Compound; Symmetry; System; Theory; Remark; Result
reaction MoCp(CO)2(NO)* → Mo(cyclo[CCHCHCHCH])(CO)2(NO)* + H* on Mo(321) precovered with 10.8 NH per nm²; -; in-plane cell area 1.67 nm²; RPBE//rev-vdW-DF2; "the barrier may be far too high, as the path may not begin at the reactant's lowest pose; it binds differently on the clean surface"; transition-state energy relative to that on the clean surface, both referenced to the gas phase 3.72 eV
the aqueous half-reaction [Sn(C6H5O7)(OH)3]²⁻ + 2 H⁺ + 2 e⁻ ⇌ [Sn(C6H4O7)(H2O)]²⁻ + 2 H2O; -; ligand, in any protonation state: citrate; PBE0-D3(BJ)/SMD//B3LYP-D4 with no outer waters; "the same calculation in ωB97M-V/SMD missed its lab check; the method's mean absolute error on like measurements is 0.38 V"; standard electrode potential vs SHE 0.17 V
the transition state for diffusion of O into the Si/Ti-terminated C54-TiSi2(131) surface; -; axes a < b < c, the most weakly bound atom of an adsorbed layer of 5.4 O atoms/nm² (4 per cell), with the others left on the surface, between its most stable site on the surface and that up to 2.15 Å deep; rev-vdW-DF2; the saddle leads to a state with another adatom moved; "maximum host-atom displacement induced by all O atoms in the cell 0.97 Å; energy cost of the host-lattice distortion caused by all O atoms in the cell together 1.97 eV"
Pt; Fm3̄m; Ti on Pt's site at the coherent twin boundary on (111); RPBE on r2SCAN geometries; "not checked against measurements; the reference site may not be converged"; "E_seg at the site nearest the fault plane, negative for binding -0.003 eV; segregation energy at the lowest-energy site near the fault (negative = bound) -0.032 eV"
rock-salt MgO; -; gallium–hydrogen complex (Ga_Mg–Hᵢ), charge 0, atom: O with 1 Ga at 1.93 Å and 5 Mg at 2.14 to 2.20 Å, 1.9 Å from the defect; PBEsol ΔSCF on r2SCAN geometries; such values missed their lab check; O 1s core-electron binding energy shift (ΔCEBE) relative to the pristine lattice 0.64 eV
bare monoclinic HfO2(-111); -; "F atom (in F4W; bonded to W, and to Hf of the surface; F-W 2.02 Å, F-surface Hf 2.17 Å) of the adsorbed product of the step WF5* → WF4* + F* (earlier: WF6 dissociates at its bond to F), coverage 0.76 per nm²"; r2SCAN on r2SCAN+rVV10 geometries; the product may have lower forms; "ground-state partial charge on F from Bader analysis -0.71 e; atoms-in-molecules (AIM) charge on F with the core vacancy present and its charge counted 0.00 e; gain in QTAIM electron population of the adsorbate due to the core hole (exaggerates the charge transfer) 0.29"
non-crystalline In–Ga–Zn oxide with [In]:[Ga]:[Zn] = 2:3:1; -; "O atom (of a hydroxyl; neighbours Ga at 1.88 Å (which has 4 O), In at 2.15 Å (6 O); H at 0.988 Å; 0.99 Å from the defect) at interstitial H (charge +1; as a hydroxyl; nearest metals Ga at 2.4 Å, In at 2.5 Å, Ga at 2.5 Å, Ga at 2.8 Å and Ga at 3.0 Å)"; r2SCAN with half a core hole; "such values missed their lab check; a learned potential made the glass; includes a lasting rearrangement of the glass"; "O K-edge XANES onset shift (same atom, with defect minus without) 1.88 eV; centre-of-gravity shift of the O K-edge absorption spectrum with respect to the same atom in the defect-free cell 1.23 eV"
a-In-Ga-O (cation ratio In:Ga = 1:2); -; "O atom (bonded to 3 In and 1 Ga; 3.45 Å from the defect) at interstitial H (charge -1; as a hydroxyl; nearest metals In at 2.5 Å, In at 2.5 Å, In at 2.5 Å, Ga at 2.9 Å and Ga at 3.1 Å)"; r2SCAN meta-GGA; "such values missed their lab check; a learned potential made the glass; metals trap two of the electrons, and in HSE06 such forms are almost never as stable as charge +1; includes a lasting rearrangement of the glass; the sign means little, as η is near 1"; "¹⁷O C_Q -2.50 MHz; electric-field-gradient (EFG) asymmetry η 0.97"
alpha-quartz SiO₂; P3₂21; carbon–potassium complex (C_O–Kᵢ), charge +1, spin 1, about C1 symmetry, nucleus: O with 2 Si at 1.61 to 1.62 Å, 2.77 Å from the atom with the most spin; DD-PBE0 on HSE06 geometries; -; "isotropic hyperfine interaction with the oxygen-17 nucleus -2.60 MHz; ¹⁷O dipolar hyperfine coupling T (A∥ = a_iso + 2T) -2.33 MHz; ¹⁷O quadrupole coupling constant -5.32 MHz; spin density integrated over the atom's Voronoi cell 0.029 electrons"
step Si₃H₈* + Cl* → SiH₃SiH₂SiH₂* + HCl* on Si-terminated CoSi₂(111) at a pre-existing Cl coverage of 9.0 per nm²; -; in-plane cell area 1.12 nm²; harmonic transition-state theory on r2SCAN+rVV10//rev-vdW-DF2; "the same calculation in rev-vdW-DF2 missed its lab check on clean surfaces' barriers; the surface itself rearranges; the layer rearranges into a higher form than its reference, and a lower one may exist; the barrier may be too high, as the path starts above the reactants' lowest state; may include a further rebuilding of the surface; a lower path may have been missed; only an estimate, as no saddle converged"; "common logarithm of the rate constant of the forward reaction in s⁻¹ per site, at 200 °C and unit coverages -17.5; common logarithm of the rate constant of the forward reaction in s⁻¹ per site, at 300 °C and unit coverages -12.5; common logarithm of the rate constant of the forward reaction in s⁻¹ per site, at 400 °C and unit coverages -9.0; log10 of the reverse rate constant in s⁻¹ at 300 °C, per site at unit coverages -8.8"
antipolar Pbca-Hf₀.₅Zr₀.₅O₂ with 9.38% of the host cations replaced by aluminum and 9.38% by vanadium; -; zero external stress, random alloy modelled by one Hf₁₃Zr₁₃Al₃V₃O₆₄ SQS; HSE06 on r2SCAN+rVV10 geometries; not checked against measurements; "HOMO offset relative to the polar orthorhombic Pca2_1 phase, with levels aligned at the anions 0.11 eV; conduction band edge relative to that of the polar Pca21 phase, with levels aligned at the anions 0.07 eV"
zinc-blende SiC; -; phosphorus–vacancy complex (P_Si–V_Si), in the energetically most favorable arrangement on its migration route; r2SCAN meta-GGA; "a rival form or path lies close; not checked against measurements"; relaxation volume of the defect with charge 0 -8.9 Å^3